PET-MAD-S 1.6 (machine-learned potential) predicts that triclinic Hg4 Mg2 S5 Se1 (P1) has a volume per atom of 25.5 Å^3/atom.